Calculated properties

| crystal | space group | system | functional | remark | result |
|---|---|---|---|---|---|
| Pt4Au3 | R-3m | Pd substituting for Pt (site 1 of 2), 25% Pd | LAK | - | D(E) averaged from about 0.4 eV below to about 0.4 eV above EF 0.927 states/eV per atom |
| tantalum palladium selenide (Ta2PdSe6) | C2/m | neutral missing Pd atom (VPd), supercell size: 45 atoms, reference: pure elements | DFT (r2SCAN) | doubtful: it includes the strain energy of another functional's geometry | E_form 2.17 eV |
| orthorhombic perovskite SrMoO3 | Imma | - | MS1 | - | D(E) averaged from about 0.4 eV below to about 0.4 eV above EF 0.389 states/eV per atom |
| Mg3Ir2PdIn3 intermetallic | P-62m | (10-10) surface, film thickness 6.6 Å | DFT-PBEsol | - | D(E) averaged from about 0.2 eV below to about 0.2 eV above EF 0.488 states/eV per atom |
| La6AsP2Te3 | P-1 | neutral P self-interstitial (P_i), supercell size: 36 atoms, reference: pure elements | DFT-PBEsol | - | E_form 1.41 eV |
| iron indium gallium selenide (FeInGaSe4) | I-4 | - | DFT-PBEsol | - | cell volume per atom 24.9 A^3/atom |
| TaCr2 intermetallic | Fd-3m | Nb substitutional on Cr (NbCr), 1 of 16 replaced | DFT (r2SCAN) | - | a-axis lattice constant 6.945 Å; average bond length at the dopant site (6 nearest neighbors) 2.535 Å; ΔV/V (per-atom volumes) 2.249 % |
| ZrNbMn4 intermetallic | P-3m1 | - | DFT (r2SCAN) | - | cell volume per atom 16.3 A^3/atom |
| rubidium titanium fluoride (Rb2TiF5) | Immm | (010) surface, film thickness 15.8 Å | DFT-PBEsol | - | D(E) averaged from about 0.2 eV below to about 0.2 eV above EF 0.405 states/eV per atom; spin polarization P close to the Fermi level 94.64 %; largest local magnetic moment (spin contribution) 0.792 Bohr magnetons |
| Ge3SiC | Cm | P substitutional on C (PC) (next to 3 Ge and 1 Si), 1 of 6 replaced | BLYP | - | D(E) averaged from about 0.4 eV below to about 0.4 eV above EF 0.116 states/eV per atom |
| NiAuIn2 intermetallic | P-3m1 | (10-10) surface, film thickness 10.8 Å | BEEF-vdW | - | work function φ 4.15 eV |
| CaZnGa3 intermetallic | I-4m2 | (100) surface, film thickness 8.3 Å | DFT (LDA) | - | theoretical band-gap energy 0.00 eV |
| Ti3Zn2Ga intermetallic | P4/mmm | (110) surface, film thickness 7.9 Å | DFT-PBEsol | - | D(E) averaged from about 0.2 eV below to about 0.2 eV above EF 1.210 states/eV per atom |
| In7GaAs6Sb2 | Pm | Sn substitutional on In (SnIn) (site 6 of 7), 1 of 14 replaced | r²SCAN+rVV10+SOC | doubtful: it includes the strain energy of another functional's geometry | ΔE_sub 1.00 eV |
| Sc2Pd2Ga intermetallic | Immm | neutral Ga on the Pd site (GaPd), 30-atom host supercell | DFT (r2SCAN) | - | D(E) averaged from about 0.4 eV below to about 0.4 eV above EF 0.626 states/eV per atom |
| Sn2GeSi | P21/m | (010) surface, 8.6 Å film, hydrogen-capped | DFT (r2SCAN) | - | E_vac − E_VBM 4.70 eV |
| hafnium molybdenum germanide (Hf4MoGe3) | I4/mcm | - | DFT (r2SCAN) | - | cell volume per atom 17.9 A^3/atom |
| AgZnInSe3 | Cm | Hg substituting for In, 1 in 6 | DFT (LDA) | doubtful: it includes the strain energy of another functional's geometry | ΔE_sub 1.15 eV |
| Rb4IBr3F4 | Amm2 | - | SevenNet-l3i5 (machine-learned potential) | - | transverse acoustic velocity vT in polycrystalline form 1.304 km s⁻¹; θD from the mean sound velocity 141.6 K |
| magnesium lanthanum molybdenum oxide (MgLa2MoO6) | R-3 | - | DFT-PBEsol | - | D(E) averaged from about 0.4 eV below to about 0.4 eV above EF 0.332 states/eV per atom; spin polarization P close to the Fermi level 91.73 %; largest local magnetic moment (spin contribution) 1.087 Bohr magnetons |
| scandium lead hafnium oxide (Sc2PbHfO6) | R3 | neutral Hf on the Pb site (HfPb), supercell size: 40 atoms, reference: pure elements | hybrid DFT (HSE06) | - | E_form -0.98 eV |
| alpha-HfSb2(010) | - | film thickness 11.2 Å | r²SCAN+SOC | - | D(E) averaged from about 0.2 eV below to about 0.2 eV above EF 0.617 states/eV per atom |
| Ni4AgCu4Sn3 intermetallic | Cm | Al substitutional on Sn (AlSn) (next to 2 Ag, 6 Cu and 4 Ni), 1 of 9 replaced | DFT-PBEsol | - | ΔE_sub -0.79 eV |
| hafnium zirconium chromium nitride (Hf2ZrCrN4) | Pmmm | - | DFT (r2SCAN) | - | K0 259 GPa |